DFT (LDA) gives an ultrathin sheet of 2H-MoTe₂ (P6₃/mmc) (1 layer) a conduction-band effective mass of 0.57 m_0.